| Formula | Symmetry | Method | Remark | Result |
|---|---|---|---|---|
| YAsSe | P4/nmm | r²SCAN | - | hyperbolic bandwidth 1.83 eV; mean imaginary part of the interband dielectric function from 800 to 2500 nm 10 |
| DyCo2Ge2 | I4/mmm | r²SCAN | - | number of electrons in occupied 5d states per Dy atom 2.2; occupied Dy 5d band center relative to the Fermi level -2.88 eV; number of electrons in occupied 3d states per Co atom 7.9; occupied Co 3d band center relative to the Fermi level -1.92 eV; number of electrons in occupied 4s states per Ge atom 1.4; occupied Ge 4s band center relative to the Fermi level -9.45 eV |
| Y7AsS5 | Cmcm | r²SCAN | - | density of states at the Fermi level 0.45 per eV per atom |
| LiCaGdSe3 | C2/m | r²SCAN | - | principal EFG component V_zz at the Li site -0.12 ×10²¹ V/m²; EFG asymmetry parameter η at the Li site 0.50; magnitude of C_Q(Li) 0.116 MHz; position of the highest-frequency peak in the lithium NQR spectrum 0.061 MHz; principal EFG component V_zz at the Ca site 1.15 ×10²¹ V/m²; EFG asymmetry parameter η at the Ca site 0.93 |
| Ca2YIn3 | P4/mmm | r²SCAN | - | ΔH_f -0.59 eV/atom |
| Hf2TiRu | P4/mmm | r²SCAN | - | reflectance (λ = 450 nm) 42 %; reflectance (λ = 550 nm) 48 %; reflectance (λ = 633 nm) 54 %; reflectance (λ = 650 nm) 54 % |
| Ca2Si3 | Cmcm | r²SCAN | - | average Bader volume of Ca 14.6 Å^3; average Bader volume of Si 26.6 Å^3 |
| Na3MoCl6 | P-31c | r²SCAN+U+rVV10 | - | mean Mo spin magnetic moment including the spin polarization it induces 3 μB |
| CaMgRhIn3 | Pmma | r²SCAN | - | single-crystal elastic constant C44 49.1 GPa; single-crystal elastic constant C55 34.7 GPa; single-crystal elastic constant C66 55.3 GPa |
| Nb2RhTe4 | C2/m | r²SCAN | - | unscreened Drude plasma energy 2.44 eV; lowest principal unscreened plasma frequency 2.36 eV; position of the lowest plasmon resonance 19.11 eV; percentage of solar radiation absorbed by an opaque slab 53 %; light transmittance τ_v of a 10 nm layer 28 %; hyperbolic bandwidth 0.00 eV |
| NiPtTaO6 | P42nm | r²SCAN+U | - | shear modulus of elasticity 79.0 GPa; Young's modulus E 210 GPa; Poisson's ratio 0.33; density ρ 8.89 g/cm3; bulk modulus of elasticity 203 GPa; A_U 2.0 |
| BaIrAgIn2 | P4/mmm | r²SCAN | - | principal EFG component V_zz at the Ba site 2.62 ×10²¹ V/m²; EFG asymmetry parameter η at the Ba site 0.00; magnitude of C_Q(Ba) 15.0 MHz; position of the highest-frequency peak in the barium NQR spectrum 7.49 MHz; principal EFG component V_zz at the Ag site -22.2 ×10²¹ V/m²; EFG asymmetry parameter η at the Ag site 0.00 |
| Ca2GaSnN | P21/m | r²SCAN | - | mean atomic volume 22.4 Å³/atom |
| Sr2Ag3In | Cm | r²SCAN | - | L* (CIELAB colour) 84; redness (a*) -3; b* 4; colour coordinate C* (CIELAB) 5 |
| Cs3La2CeTe6 | C2/m | r²SCAN+rVV10 | - | principal EFG component V_zz at the La site 2.26 ×10²¹ V/m²; EFG asymmetry parameter η at the La site 0.01; magnitude of C_Q(La) 11.3 MHz; position of the highest-frequency peak in the lanthanum NQR spectrum 2.41 MHz |
| Ca2Rh2Al3 | C2/m | r²SCAN | - | hyperbolic bandwidth 0.00 eV; mean imaginary part of the interband dielectric function from 800 to 2500 nm 33 |
| CsLiBr2 | P4/nmm | r²SCAN+rVV10 shifted to the HSE06 gap | - | direct-transition absorption onset at α = 1 × 10⁴ cm⁻¹ 5.87 eV; computed absorption edge offset above E_g 0.34 eV; direct-transition absorption onset at α = 10 × 10⁴ cm⁻¹ 6.51 eV; direct absorption coefficient at 589 nm 0.00 per μm; photovoltaic efficiency limit of a 0.5 μm film from direct optical transitions 0.0 % |
| Y5Sc3Se8 | R-3m | r²SCAN | metallic, and in good metals electrons carry most of the heat | B/G ratio 2.25; longitudinal elastic wave velocity (v_l) 4.93 km/s; transverse elastic wave velocity v_t 2.60 km/s; mean acoustic wave velocity 2.91 km/s; Θ_D 307 K; lower limit of lattice thermal conductivity 0.71 W m-1 K-1 |
| BaMgSiSe4 | P21/m | r²SCAN+rVV10 | - | principal EFG component V_zz at the Ba site -3.36 ×10²¹ V/m²; EFG asymmetry parameter η at the Ba site 0.44; magnitude of C_Q(Ba) 19.2 MHz; position of the highest-frequency peak in the barium NQR spectrum 9.90 MHz; principal EFG component V_zz at the Mg site -1.17 ×10²¹ V/m²; EFG asymmetry parameter η at the Mg site 0.65 |
| Zr2FePd9 | P4/mmm | r²SCAN | - | orbital-resolved DOS at E_F for Zr 4d (eV⁻¹ per Zr atom) 0.19; orbital-resolved DOS at E_F for Fe 3d (eV⁻¹ per Fe atom) 0.39; orbital-resolved DOS at E_F for Pd 4d (eV⁻¹ per Pd atom) 0.043 |
| PtP2O7 | P-1 | r²SCAN | - | r2SCAN band gap before spin-orbit correction 1.97 eV |
| Pt2Al3 | P-3m1 | r²SCAN | - | interband contribution to ε_2 at 0.5 eV 16; interband contribution to ε_2 at 0.75 eV 9.4; interband contribution to ε_2 at 1 eV 12; interband contribution to ε_2 at 1.25 eV 13; interband contribution to ε_2 at 1.5 eV 11; interband contribution to ε_2 at 2 eV 9.2 |
| Mg2Pd4BiSb | R-3m | r²SCAN | - | plasma frequency ω_p 5.33 eV; Fermi velocity v_F (rms) 7.83 ×10⁵ m/s; ρ·λ 13.6 ×10⁻¹⁶ Ω m²; minimum plasma frequency 5.32 eV; largest intraband plasma frequency 5.37 eV; resistivity scaling figure of merit ρλ for the best axis 13.6 ×10⁻¹⁶ Ω m² |
| Li2SeBr6 | P-31m | r²SCAN+rVV10 | - | average net Bader charge per Li atom 0.90 e; average net Bader charge per Se atom 0.87 e; average net Bader charge per Br atom -0.45 e |
| MgSnTeO6 | P-31c | r²SCAN | - | energy separation between the two highest valence bands 0.00 eV |
| RbAuBr2 | R-3m | r²SCAN+rVV10 | - | energy separation between the two highest valence bands 0.00 eV |
| CaIrPt | Imma | r²SCAN | - | worst-axis ρ_0λ 19.1 ×10⁻¹⁶ Ω m²; transport spin polarisation -1 % |
| Pt15AgZn4 | P4/mmm | r²SCAN | - | number of electrons in occupied 5d states per Pt atom 9.0; occupied Pt 5d band center relative to the Fermi level -3.31 eV; number of electrons in occupied 4d states per Ag atom 9.8; occupied Ag 4d band center relative to the Fermi level -4.64 eV; number of electrons in occupied 3d states per Zn atom 10; occupied Zn 3d band center relative to the Fermi level -7.18 eV |
| Pa(HPO3)2 | P-3m1 | r²SCAN+rVV10 | - | number of electrons in occupied 6d states per Pa atom 1.4; occupied Pa 6d band center relative to the valence band maximum -7.05 eV; number of electrons in occupied 5f states per Pa atom 1.7; occupied Pa 5f band center relative to the valence band maximum -2.30 eV; number of electrons in occupied 1s states per H atom 1.0; occupied H 1s band center relative to the valence band maximum -7.20 eV |
| SrPdP | Pmc21 | r²SCAN | - | energy above hull (E_hull) 17 meV per atom; cohesive energy per atom 4.19 eV/atom; density ρ 5.66 g/cm3 |
| VCrAlC | P-6m2 | r²SCAN | - | average Bader volume of V 10.2 Å^3; average Bader volume of Cr 11.1 Å^3; average Bader volume of Al 15.2 Å^3; average Bader volume of C 9.9 Å^3 |
| YbB4O7 | Pmn21 | r²SCAN | - | average Bader volume of Yb 14.7 Å^3; average Bader volume of B 1.1 Å^3; average Bader volume of O 11.2 Å^3 |